Calculated properties

* Sc0.754Y0.246N [Fm-3m], randomly mixed alloy: DFT-r2SCAN mixing energy 51.7 meV atom⁻¹, regular solution parameter Ω 0.557 eV per shared site, mass density 4.75 g/cm³, excess volume over the linear Vegard interpolation between end members 0.6 %
* Ba3As2O8 [R-3m], O_i, at the defect's most favorable μ limit: r2SCAN with HSE06 band edges formation energy (EF = Eg/2) 2.40 eV
* Nb2Mg3O8 [C2/m], (111) facet, half a layer of O termination above half a layer of O and Mg, from the bulk band edges: DFT-r2SCAN conduction band minimum below the vacuum level 3.6 eV
* 4H-SiC [P63mc], Al_Si-V_Si complex: DFT-r2SCAN (remark: Al_Si–v_Si(-1) can rearrange into a lower defect; Al_Si–v_Si can rearrange into a lower defect; v_Si can rearrange into a lower defect) Eb for Al_Si[1-] + V_Si[0] -> (Al_Si–V_Si)[1-] (energy cost of separating the pair) -0.15 eV
* Nb3InO9 [P21], (001) facet, 2 O termination above In, O and O: DFT-r2SCAN out-of-plane displacement of outer oxygen atoms (positive away from the slab centre) -0.16 Å
* Ti4Lu2O11 [C2/c], Zr_Lu: DFT-HSE06 (remark: further charges may be stable) charge-state transition level (1+/0) referenced to the VBM 4.15 eV, charge-state transition level (1+/0) under the CBM 0.66 eV
* bixbyite In2O3 [Ia-3], Al_In-C_O complex: DFT-HSE06 metastable charge-state transition level (5+/4+) referenced to the VBM 1.27 eV, metastable charge-state transition level (5+/4+) under the CBM 1.33 eV, metastable charge-state transition level (3+/2+) referenced to the VBM 1.47 eV, metastable charge-state transition level (3+/2+) under the CBM 1.14 eV
* Sr3GeO [Pnma], F_O: DD-RSH-CAM charge-state transition level (1+/0) referenced to the VBM 0.66 eV, charge-state transition level (1+/0) under the CBM 0.00 eV